Computed values

[r²SCAN] cubic CaO2 [Pa-3] (remark: doubtful): electron effective mass = 3.20 m0
[GGA-PBEsol] tetragonal Ac2ZnO4 [I4/mmm], (001) plane strained biaxially by -1%: electron effective mass = 0.48 m0
[rVV10] C18H12 [C2/c], at 2 GPa: electron effective mass = 1.05 m0
[MS2] Sr2Sc2O5 [P4/mmm]: electron effective mass = 0.78 m0